Calculated properties

## clean (0001) surface of ruthenium, reaction [C4H11O3Si]H* + Ru(EtCp)2 → [C4H11O3Si]Ru(EtCp)* + EtCpH (Ru(EtCp)2 = bis(ethylcyclopentadienyl)ruthenium) at a full inhibitor layer of butyltrihydroxysilane (bound by Si(nBu)(OH)3 → SiC4H11O3* + ½ H2; 5.1 per nm²), 1.57 nm² cell, gas at 10 Pa
transition-state theory on rev-vdW-DF2//r2SCAN+rVV10 results
remark: not checked against measurements; from a constrained structure, not a true saddle; with estimated vibrations
log10 of the rate constant of the reaction from the adsorbed state in s⁻¹ (250 °C): -34.3

## amorphous SiO2 with 4.1 OH/nm², reaction Ru(tmm)(CO)3 → Ru(tmm)(CO)2* + CO (Ru(tmm)(CO)3 = tricarbonyl(trimethylenemethane)ruthenium) at a full inhibitor layer of (dimethylamino)dimethyl(3,3,3-trifluoropropyl)silane (bound by SiMe2(C2H4CF3)(NMe2) + H* → SiC5H10F3* + C2H7N; 2.1 per nm²), less one molecule per cell,, 1.45 nm² cell, gas at 10 Pa
transition-state theory on rev-vdW-DF2//r2SCAN+rVV10 results
remark: not checked against measurements; one patch of a glass that a learned potential made; the slab has a lower form; with estimated vibrations
log10 of the rate constant of the reaction from the adsorbed state in s⁻¹ (250 °C): -5.6

## amorphous HfO2 with 6.7 OH per nm², reaction Hf(NO3)4 → Hf(NO3)3* + NO3* at a full inhibitor layer of aniline (bound by aniline + OH* → C6H6N* + H2O; 4.2 per nm²), 1.19 nm² cell, gas at 10 Pa
transition-state theory on rev-vdW-DF2//r2SCAN+rVV10 results
remark: not checked against measurements; a higher saddle may lie on the way; from a constrained structure, not a true saddle; one patch of a glass that a learned potential made; with estimated vibrations
log10 of the rate constant of the reaction from the adsorbed state in s⁻¹ (250 °C): -16.5

## Cu(100) carrying one Cl per two surface atoms in fourfold hollows, c(2×2) ordered, reaction MoO2Cl2 → MoOCl2* + O*, 1.01 nm² cell, gas at 10 Pa
transition-state theory on rev-vdW-DF2//r2SCAN+rVV10 results
remark: this method missed its lab check on sticking probabilities; with estimated vibrations
log10 of the rate constant of the reaction from the adsorbed state in s⁻¹ (250 °C): -9.5

## clean (110) surface of tungsten, reaction Hf(NMe2)4 → Hf(NMe2)3* + NMe2* (Hf(NMe2)4 = tetrakis(dimethylamido)hafnium) at a full inhibitor layer of octylphosphonic acid (bound by OctPO3H2 → PC8H18O3* + ½ H2; 5.4 per nm²), less one molecule per cell,, 1.48 nm² cell, gas at 10 Pa
transition-state theory on optB88-vdW//r2SCAN+rVV10 results
remark: not checked against measurements; a surface atom is drawn up, over an unknown barrier; from a constrained structure, not a true saddle; the inhibitors move aside, over an unknown barrier; the reference layer relaxed to a lower form; with estimated vibrations
log10 of the rate constant of the reaction from the adsorbed state in s⁻¹ (250 °C): -87.7

## TiN(100) (clean surface), reaction Mo(CO)6 → Mo(CO)5* + CO* at a full inhibitor layer of butanoic acid (bound by nPrCOOH → C4H7O2* + ½ H2; 5.6 per nm²), less one molecule per cell,, 1.78 nm² cell, gas at 10 Pa
transition-state theory on rev-vdW-DF2//r2SCAN+rVV10 results
remark: not checked against measurements; from a constrained structure, not a true saddle; with estimated vibrations
log10 of the rate constant of the reaction from the adsorbed state in s⁻¹ (250 °C): -6.5